Calculated properties

free-standing (101) slab of tetragonal (P42/nmc) HfO2 with 6 cation layers, indexed on a 3.6 × 3.6 × 5.2 Å cell, 1×2 cell, bare, doped with 1 Si for Hf per 89 Å² cell, dopants in the outermost cation layer by r²SCAN+rVV10 (remark: not checked against measurements; the doped film is only metastable) -> Si substitution energy referenced to α-cristobalite (taken up) and monoclinic HfO2 (given off) 0.512 eV per Si, vacuum-level offset of the doped film minus that of the undoped film (dopant-side face relative to the opposite face) 0.62 eV